{"formula": "methyl-functionalized amorphous SiO2 (model of SiOCH) with 2.8 Si-CH3/nm² and 1.4 OH/nm²", "case": "reaction O-H* + Ru(acac)2(CO)2 → O-Ru(acac)(CO)2* + Hacac (Ru(acac)2(CO)2 = bis(acetylacetonato)dicarbonylruthenium) at a full inhibitor layer of (dimethylamino)trimethylsilane (bound by SiMe3(NMe2) + H* → SiC3H9* + C2H7N; 0.7 per nm²), 1.45 nm² cell, gas at 10 Pa", "xc": "transition-state theory on optB88-vdW//r²SCAN+rVV10", "remark": "not checked against measurements; from a constrained structure, not a true saddle; one patch of a glass that a learned potential made; the slab may have a lower form; the top may be a constrained point on the way into the layer; with estimated vibrations", "log10 of the net rate per site in s⁻¹, ignoring competing reactions (150 °C)": -14.2, "log10 of the net rate per site in s⁻¹, ignoring competing reactions (250 °C)": -10.9, "log10 of the net rate per site in s⁻¹, ignoring competing reactions (350 °C)": -8.7}
{"formula": "bare Mo(110)", "case": "reaction [C12H28NSi]* + Mo(CO)6 → [C12H28NSi]Mo(CO)5* + CO at a full inhibitor layer of (dimethylamino)dimethyl(octyl)silane (bound by SiMe2(nOct)(NMe2) → SiC12H28N* + ½ H2; 2.6 per nm²), 1.54 nm² cell, gas at 10 Pa", "xc": "transition-state theory on optB88-vdW//r²SCAN+rVV10", "remark": "not checked against measurements; from a constrained structure, not a true saddle; its electronic state is in doubt; with estimated vibrations", "log10 of the net rate per site in s⁻¹, ignoring competing reactions (150 °C)": -13.6, "log10 of the net rate per site in s⁻¹, ignoring competing reactions (250 °C)": -11.7, "log10 of the net rate per site in s⁻¹, ignoring competing reactions (350 °C)": -10.3}
{"formula": "Ru (0001), bare", "case": "reaction [C3H3N2]* + HfCl4 → Cl* + [C3H3N2]HfCl3* at a full inhibitor layer of imidazole (bound by imidazole → C3H3N2* + ½ H2; 4.4 per nm²), 1.57 nm² cell, gas at 10 Pa", "xc": "transition-state theory on r²SCAN+rVV10", "remark": "not checked against measurements; from a constrained structure, not a true saddle; the product can fall back, so it assumes a further step that takes 1 s; the top may be a constrained point on the way into the layer; with estimated vibrations", "log10 of the net rate per site in s⁻¹, ignoring competing reactions (150 °C)": -4.3, "log10 of the net rate per site in s⁻¹, ignoring competing reactions (250 °C)": -1.5, "log10 of the net rate per site in s⁻¹, ignoring competing reactions (350 °C)": -1.9}
{"formula": "Co native oxide surface model: wurtzite CoO(0001), 5.7 OH/nm², all bridging", "case": "reaction MoO2Cl2 → MoO2Cl* + Cl* at a full inhibitor layer of aniline (bound by aniline + OH* → C6H6N* + H2O; 3.6 per nm²), 1.40 nm² cell, gas at 10 Pa", "xc": "transition-state theory on HSE06-D3(BJ)//r²SCAN+rVV10", "remark": "not checked against measurements; a higher saddle may lie on the way; from a constrained structure, not a true saddle; the product can fall back, so it assumes a further step that takes 1 s; with estimated vibrations", "log10 of the net rate per site in s⁻¹, ignoring competing reactions (250 °C)": 1.4, "log10 of the net rate per site in s⁻¹, ignoring competing reactions (400 °C)": 1.2, "log10 of the net rate per site in s⁻¹, ignoring competing reactions (550 °C)": -0.9}
{"formula": "Cu (111), bare", "case": "reaction Si(OH)(OtBu)3 → C12H27O4Si* + H* (by O-H scission; Si(OH)(OtBu)3 = tris(tert-butoxy)(hydroxy)silane) at a full inhibitor layer of butanethiol (bound by BuSH → C4H9S* + ½ H2; 6.1 per nm²), 1.48 nm² cell, gas at 10 Pa", "xc": "transition-state theory on r²SCAN+rVV10", "remark": "not checked against measurements; a structure isn't fully relaxed; a surface atom is drawn up, over an unknown barrier; an inhibitor lifts off the surface, over an unknown barrier; from a constrained structure, not a true saddle; includes a rearrangement of the surface; the final products' energy is unknown; with estimated vibrations", "log10 of the net rate per site in s⁻¹, ignoring competing reactions (150 °C)": -52.1, "log10 of the net rate per site in s⁻¹, ignoring competing reactions (250 °C)": -42.5, "log10 of the net rate per site in s⁻¹, ignoring competing reactions (350 °C)": -35.9}
{"formula": "Rh (111), bare", "case": "reaction Ru(tmm)(CO)3 → C7H5O3Ru* + H* (by C-H scission; Ru(tmm)(CO)3 = tricarbonyl(trimethylenemethane)ruthenium) at a full inhibitor layer of (dimethylamino)trimethylsilane (bound by SiMe3(NMe2) → SiC5H14N* + ½ H2; 2.0 per nm²), less one molecule per cell,, 0.99 nm² cell, gas at 10 Pa", "xc": "transition-state theory on rev-vdW-DF2//r²SCAN+rVV10", "remark": "not checked against measurements; assumes that the H is carried off; crowded by its periodic images; its electronic state is in doubt; r2SCAN+rVV10's magnetism here may be an artefact; with estimated vibrations", "log10 of the net rate per site in s⁻¹, ignoring competing reactions (150 °C)": 4.2, "log10 of the net rate per site in s⁻¹, ignoring competing reactions (250 °C)": 4.2, "log10 of the net rate per site in s⁻¹, ignoring competing reactions (350 °C)": 4.1}
{"formula": "clean (100) surface of TiN", "case": "reaction Si(nPr)Cl3 → SiC3H7Cl2* + Cl* (Si(nPr)Cl3 = trichloro(propyl)silane), 1.16 nm² cell, gas at 10 Pa", "xc": "transition-state theory on r²SCAN+rVV10", "remark": "this method missed its lab check on sticking probabilities; its electronic state is in doubt", "log10 of the net rate per site in s⁻¹, ignoring competing reactions (150 °C)": -2.0, "log10 of the net rate per site in s⁻¹, ignoring competing reactions (250 °C)": 1.0, "log10 of the net rate per site in s⁻¹, ignoring competing reactions (350 °C)": 2.9, "log10 of the net rate per site in s⁻¹, ignoring competing reactions (450 °C)": 2.7}
{"formula": "W (110), bare", "case": "reaction Ta(NMe2)5 → Ta(NMe2)4* + NMe2* (Ta(NMe2)5 = pentakis(dimethylamido)tantalum) at a full inhibitor layer of aniline (bound by aniline → C6H6N* + ½ H2; 2.7 per nm²), 1.48 nm² cell, gas at 10 Pa", "xc": "transition-state theory on rev-vdW-DF2//r²SCAN+rVV10", "remark": "not checked against measurements; a product has no bond to the surface, and might desorb; with estimated vibrations", "log10 of the net rate per site in s⁻¹, ignoring competing reactions (150 °C)": -28.3, "log10 of the net rate per site in s⁻¹, ignoring competing reactions (250 °C)": -24.1, "log10 of the net rate per site in s⁻¹, ignoring competing reactions (350 °C)": -21.8}
{"formula": "dimerized Si(100)-(2×1) surface saturated with one Cl atom per dimer atom", "case": "reaction Cl* + MoOCl4 → MoOCl5* (bound by one of its O in the place of that Cl), 1.18 nm² cell, gas at 10 Pa", "xc": "transition-state theory on rev-vdW-DF2//r²SCAN+rVV10", "remark": "this method missed its lab check on sticking probabilities; the product can fall back, so it assumes a further step that takes 1 s; with estimated vibrations", "log10 of the net rate per site in s⁻¹, ignoring competing reactions (150 °C)": -13.4, "log10 of the net rate per site in s⁻¹, ignoring competing reactions (250 °C)": -13.2, "log10 of the net rate per site in s⁻¹, ignoring competing reactions (350 °C)": -13.1, "log10 of the net rate per site in s⁻¹, ignoring competing reactions (450 °C)": -13.0}
{"formula": "hydroxylated wurtzite ZnO(0001), with 5.6 bridging OH per nm²", "case": "reaction HfCl4 → HfCl3* + Cl* at a full inhibitor layer of (dimethylamino)trimethylsilane (bound by SiMe3(NMe2) + H* → SiC3H9* + C2H7N; 2.8 per nm²), less one molecule per cell,, 1.44 nm² cell, gas at 10 Pa", "xc": "transition-state theory on ωB97M-V//r²SCAN+rVV10", "remark": "not checked against measurements; the polar slab has an unscreened field; the product can fall back, so it assumes a further step that takes 1 s; with estimated vibrations", "log10 of the net rate per site in s⁻¹, ignoring competing reactions (150 °C)": -5.5, "log10 of the net rate per site in s⁻¹, ignoring competing reactions (250 °C)": -4.3, "log10 of the net rate per site in s⁻¹, ignoring competing reactions (350 °C)": -3.5}
{"formula": "hydroxylated hexagonal La2O3(0001) (10.0 OH/nm²)", "case": "reaction Ru(EtCp)2 → Ru(EtCp)* + EtCp* (Ru(EtCp)2 = bis(ethylcyclopentadienyl)ruthenium), 1.20 nm² cell, gas at 10 Pa", "xc": "transition-state theory on ωB97M-V//r²SCAN+rVV10", "remark": "r2SCAN+rVV10 missed its lab check on sticking probabilities; crowded by its periodic images; the product can fall back, so it assumes a further step that takes 1 s; the saddle covers only part of the step; the slab has a lower form; the surface has many forms, and lower ones may exist; with estimated vibrations", "log10 of the net rate per site in s⁻¹, ignoring competing reactions (150 °C)": -33.6, "log10 of the net rate per site in s⁻¹, ignoring competing reactions (250 °C)": -30.0, "log10 of the net rate per site in s⁻¹, ignoring competing reactions (350 °C)": -27.5, "log10 of the net rate per site in s⁻¹, ignoring competing reactions (450 °C)": -25.7}
{"formula": "OH-terminated a-MoO3 (4.1 OH/nm²) as a model for molybdenum native oxide", "case": "reaction O-H* + Hf(NMe2)4 → O-Hf(NMe2)3* + HNMe2 (Hf(NMe2)4 = tetrakis(dimethylamido)hafnium) at a full inhibitor layer of 3-hexyne (bound by hexyne + H* → C6H11*; 2.7 per nm²), less one molecule per cell,, 1.46 nm² cell, gas at 10 Pa", "xc": "transition-state theory on rev-vdW-DF2//r²SCAN+rVV10", "remark": "not checked against measurements; a surface atom is drawn up, over an unknown barrier; from a constrained structure, not a true saddle; one patch of a glass that a learned potential made; with estimated vibrations", "log10 of the net rate per site in s⁻¹, ignoring competing reactions (150 °C)": 4.1, "log10 of the net rate per site in s⁻¹, ignoring competing reactions (250 °C)": 4.1, "log10 of the net rate per site in s⁻¹, ignoring competing reactions (350 °C)": 3.9}